First-principles data

Task: estimate the DFT-r2SCAN result for BaCe4O6 (Cmcm, orthorhombic).
Answer: shear modulus 52 GPa and Young's modulus 132 GPa

Task: estimate the r2SCAN+U result for Ca3Ni2V(P2O7)3 (P-1, triclinic).
Answer: shear modulus 49 GPa and Young's modulus 124 GPa